Simulation summary

DFT-HSE06 run on CdIrF6 in R-3 (remark: doubtful) finished: theoretical band gap = 2.12 eV
DFT-HSE06 run on Nb3Sb in Pm-3n, +2.4% biaxial strain in the (110) plane, other dimensions held finished: density of states within about 0.2 eV of the Fermi level = 0.302 states/eV per atom, energy relative to the unstrained cell = 26.90 meV/atom, mean in-plane stress, positive in tension = 9.269 GPa
HSE06+D3(BJ) run on Ag2Ga2STe3 in P3m1 finished: density of states within about 0.2 eV of the Fermi level = 0.537 states/eV per atom
DFT (LDA) run on AlN (aluminium nitride) in P4_2/mnm finished: formation energy = -1.68 eV/atom; vs measured: AlN (hexagonal, P63mc): formation enthalpy = -318 kJ/mol (298 K)